DFT results

With r²SCAN+rVV10, we obtain for tetragonal Dy2Pd3Sb4 (dysprosium palladium antimonide) (space group P4bm) (without spin polarization) a formation energy from the elements of -0.8 eV per atom.
With r²SCAN+U, we obtain for CeCu2O4 (space group I41/a) a shear modulus of elasticity of 60 GPa and a Young's modulus (Y) of 161 GPa.
With DFT-r2SCAN, we obtain for HfTi2O6 (space group C2/c) a mean atomic volume of 11 Å³/atom.
With DFT-r2SCAN, we obtain for monoclinic LaRuH6 (lanthanum ruthenium hydride) (space group P2/c) a theoretical E_gap of 0.0 eV.
With r²SCAN+rVV10, we obtain for rhombohedral YCr2As3 (yttrium chromium arsenide) (space group R-3c) (remark: the magnetic order is undecided) a net magnetization of 1.0 Bohr magnetons per atom.
With DFT-r2SCAN, we obtain for ZnGeC (space group P1) (no spin) a formation energy from the elements of 0.1 eV per atom.
With DFT-r2SCAN, we obtain for cubic Ti-Nb-V compound Ti2NbV (space group Fm-3m) a bulk modulus of 95 GPa.
Calculations on BaVO3 (space group P63/mmc) with DFT-r2SCAN yield a formation energy from the elements of -3.0 eV per atom.